Computed values

Calculations on interstitially incorporated Zn in amorphous La2O3 (q = +2, ensemble mean over amorphous models, lowest-energy site in each) with r²SCAN (remark: a learned potential made the glass) yield an electrons lost by Zn according to Bader charge analysis of 1.20 e and a total spin magnetic moment of 0.0 μ_B.
Calculations on a surface Zn atom (bonded to 3 S, and to N of the adsorbate; 2.0 Å below the adsorbate-free surface's top heavy atom) beside reacted aniline (bonded to the surface, from which H2S came loose) on zb-ZnS(110) with one H2S per outermost Zn, 1/3 dissociated into SH + H (adsorbed at a surface density of 0.82 × 10¹⁴ per cm²) with r2SCAN on r2SCAN+rVV10 geometries (remark: the surface is metastable, as it has a lower form; other products may be lower) yield a Bader charge on Zn in the ground state of 0.99 e and a Bader charge of Zn with the core hole (hole charge included) of 1.49 e.
With r²SCAN, we obtain for Zn migration by the interstitial mechanism in TaN in P-6m2 a net atomic charge of Zn from Bader analysis, lowest-energy state of 0.03 e, a magnetic moment of the zinc atom in the minimum-energy configuration of 0 μ_B, a relaxation volume Ω_rel of the lowest-energy state of 15.4 Å^3, a minimum Zn-N distance in the ground state of 1.87 Å and a minimum Zn-Ta distance in the ground state of 2.37 Å.
Calculations on a Zn atom (in C2H5Zn; bonded to C, and to 3 O of the surface) of the adsorbed product of the step O-H* + ZnEt2 → O-ZnEt* + C2H6 on GaN(0001), with OH on three in four of the top Ga atoms and H2O on the rest (coverage 0.95 per nm²) with r2SCAN on r2SCAN+rVV10 geometries (remark: the slab has an unscreened polarization field; the surface is metastable, as it has a lower form; the product may have lower forms) yield a Bader charge on Zn in the ground state of 1.09 e, a Bader charge of Zn with the core hole (hole charge included) of 1.67 e and a change in adsorbate Bader electron population from the ground state to the core-hole state (overestimates electron transfer) of 0.21.
With r2SCAN on r2SCAN+rVV10 geometries, we obtain for a surface Zn atom (bonded to 3 O, and to N of the adsorbate; 0.1 Å below the adsorbate-free surface's top heavy atom) beside the adsorbed product of the step SiH(NMe2)3 → SiH(NMe2)2* + NMe2* on wurtzite (B4) ZnO with a bare (10-10) surface (adsorbed at a surface density of 0.75 × 10¹⁴ per cm²) (remark: the product may have lower forms) a Bader charge on Zn in the ground state of 1.24 e and a Bader charge of Zn with the core hole (hole charge included) of 1.80 e.
With r²SCAN, we obtain for a boron–zinc defect pair (BGa–ZnGa) in ZB GaAs (charge -1, atom: Zn with 4 As at 2.44 to 2.47 Å, part of the defect) a ground-state Bader charge of Zn of 0.55 e.
With r²SCAN, we obtain for a lithium–vacancy defect pair (LiZn–VSe) in zinc-blende ZnSe (charge +1, atom: Zn with 3 Se at 2.37 to 2.38 Å, 3.1 Å from the defect) a ground-state Bader charge of Zn of 0.76 e and a Zn Bader charge variation ΔQ with respect to the perfect lattice of -0.04 e.
With r²SCAN, we obtain for interstitially incorporated Zn in amorphous MoN (initially placed in the largest voids and relaxed, averaged over sites) (remark: a learned potential made the glass) a q_Bader(Zn) at the lowest-barrier saddle point of 0.72 e, an atomic volume of Zn from Bader analysis, saddle point of the easiest hop of 11.2 Å^3, a magnetic moment of Zn at the saddle point of the lowest-barrier hop of 0 μ_B and a shortest interatomic distance to Zn at the saddle point of the minimum-barrier jump of 1.95 Å.
Calculations on Zn migration by the vacancy mechanism in ZrSi2 in Cmcm (on Si's site, paired with a vacancy of Si, axes c < a < b) with r²SCAN yield a net Bader charge of the Zn atom in the transition state of -0.54 e, a μ(Zn) at the transition state of 0 μ_B, a defect relaxation volume in the saddle-point configuration of 1.1 Å^3, a minimum Zn-Si distance at the transition state of 2.39 Å and a minimum Zn-Zr distance at the transition state of 2.74 Å.
With r²SCAN, we obtain for a zinc–vacancy defect pair (ZnGa–VO) in beta-Ga2O3 in C2/m (charge +1, on the O site with 3 Ga at 1.84 to 1.94 Å and the Ga site with 4 O at 1.84 to 1.87 Å, atom: Zn with 3 O at 1.84 to 1.86 Å, part of the defect) a ground-state Bader charge of Zn of 1.26 e.
Calculations on an extra Zn atom in amorphous Zn2SiO4 (charge +2, mean over cells) with r²SCAN (remark: a learned potential made the glass) yield a Bader charge of Zn in the initial-state minimum before the hop of 1.39 e, a total spin magnetic moment at the initial NEB endpoint of 0.0 μ_B, a shortest interatomic distance to Zn in the initial state of migration of 1.94 Å and a network deformation energy of the glass in the initial configuration of the diffusion hop of 3.41 eV.
With r²SCAN, we obtain for a zinc interstitial defect (Zn_i) in Ta4N3 in I4/mmm (ordered-vacancy NaCl-type structure) a QTAIM atomic charge q(Zn) of -1.09 e, a Zn site moment, m(Zn) of 0 μ_B, a relaxation volume of 12.7 Å^3 and a minimum Zn-Ta distance of 2.33 Å.